Calculations on a two-layer La2PBr2 slab with r2SCAN+rVV10 yield a work of adhesion (W_ad) of 0.204 J m-2, an in-plane interlayer spring constant per unit area (k_∥) of 10.1 GPa/nm and an interlayer gap between outermost atomic planes of 3.049 Å.
With r2SCAN+rVV10, we obtain for R-3m NaInSe2(10-14) on F-43m CdSe(110) an ideal work of separation (W_sep) of 0.52 J m-2, a closest atomic contact across the interface of 2.71 Å and an interface dipole potential step ΔV of -0.93 eV.
Calculations on rocksaline MgMoN2(0001) grown on hexagonal MoSe2(0001) with r2SCAN+rVV10 yield an ideal work of separation (W_sep) of 0.95 J m-2, a closest atomic contact across the interface of 2.71 Å and an interface dipole potential step ΔV of -1.13 eV.
Calculations on α-Ta(110) grown on TiO2(101) (I41/amd) with r2SCAN+rVV10 (remark: this method failed a lab check: work of separation) yield an ideal work of separation (W_sep) of 2.29 J m-2.
Calculations on tetragonal Fe2B(001) grown on δ-Ni2Si(100) with r2SCAN+rVV10 yield an ideal work of separation (W_sep) of 3.94 J m-2, a closest atomic contact across the interface of 2.04 Å and a ΔΦ (film relative to the substrate) of 0.86 eV.
Calculations on monoclinic Nb2Se3(10-1) grown on tetragonal InGaAs2(100) [zincblende (110)] with r2SCAN+rVV10 (remark: this method failed a lab check: work of separation) yield an ideal work of separation (W_sep) of 0.37 J m-2.
Calculations on monoclinic HfTe3(10-1) grown on tetragonal ZnF2(100) with r2SCAN+rVV10 (remark: this method failed a lab check: work of separation) yield an ideal work of separation (W_sep) of 0.32 J m-2.
Calculations on trigonal CaMg2N2(0001) grown on orthorhombic MoO3(100) with r2SCAN+rVV10 yield an ideal work of separation (W_sep) of 1.11 J m-2, a closest atomic contact across the interface of 2.05 Å and an interface dipole potential step ΔV of -3.15 eV.